Simulation summary

| Compound | Symmetry | Theory | Calculated energy gap [eV] |
|---|---|---|---|
| ordered AgBr0.75Cl0.25 | Amm2, no. 38 | HSEsol | 2.27 |
| Y6Zn2AlIn3 | I4mm | r2SCAN | 0.00 |